| Formula | Space group | System | Theory | Reverse tunneling current at VR = 0.3 V [log₁₀ of A/cm²] | Zero-bias specific tunnel resistance [log₁₀ of Ω cm²] | Forward peak current density of the tunnel junction [log₁₀ of A/cm²] |
|---|---|---|---|---|---|---|
| KMg2BiSe | P21/c | donors: 10, acceptors: 10, bias: 0.3 | Kwant, on bands from HSE06 with spin-orbit coupling | 5.2 | -4.8 | 3.2 |
| InGeAsS | R3m | donors: 5, acceptors: 5, bias: 0.3 | Kwant, on bands from HSE06 with spin-orbit coupling | 4.6 | -3.7 | 1.7 |